Computed values

We ran r2SCAN on SrGaTaO5 (C2/c) and found that its B0 is 119 GPa.
When potassium tetratitanate (K2Ti4O9) (C2/m) is calculated with r2SCAN, the lattice thermal conductivity κa at room temperature from r2SCAN BTE calculations is 1.21 W/m·K, the κph(300 K) parallel to b from the Peierls–Boltzmann equation at the r²SCAN level is 4.22 W/m·K, the κL along c at room temperature (r2SCAN-BTE) is 2.21 W/m·K, the phonon mean free path at 50% cumulative lattice thermal conductivity at room temperature (BTE, r2SCAN) is 6.3 nm, the isotropic average of the lattice thermal conductivity tensor at room temperature without isotopic disorder (phonon Boltzmann equation, r2SCAN meta-GGA) is 2.53 W/m·K and the fractional four-phonon contribution to the inverse lifetime of heat-carrying phonons at room temperature from Boltzmann transport theory at the r2SCAN level is 10.6 %.
We ran r2SCAN on barium scandium oxide (Ba2ScO4) (I4/mmm) and found that its minimum plasma energy ħω_p over all directions is 1.22 eV, its plasma frequency maximized over polarization directions is 1.74 eV, its plasma energy along the a direction is 1.22 eV, its ħω_p,b is 1.22 eV, its c-axis plasma energy ħω_p is 1.74 eV and its root-mean-square band velocity at EF is 1.46 10⁵ m/s.
When calcium bismuth oxide (CaBi2O4) (C2/m) is calculated with AMSET without the carriers' screening of phonons (r²SCAN's bands fitted to HSE06's, with spin-orbit coupling), the ratio of POP to total scattering rate for electrons in the pristine crystal at T = 900 K is 99 %, the n-type power factor anisotropy at 900 K (AMSET, best-axis peak over worst-axis value at the same doping) is 3.2, the (S²σ)_max along the best-performing axis (n-type, T = 900 K, AMSET) is 3.7 μW/(cm K²), the electrical conductivity σ calculated with AMSET for 10¹⁹ cm⁻³ electron doping at 900 K is 7 S/cm and the AMSET carrier mobility at an n-type doping level of 10¹⁹ cm⁻³ and T = 900 K is 5 cm²/(V s).